Computed values

[SOGGA] RbKNaAuF6 (space group F-43m): ΔE_f = -2.00 eV per atom
[rev-vdW-DF2] VNbO5 (space group P4/nmm, tetragonal) (remark: doubtful): CBM effective mass = 1.51 m₀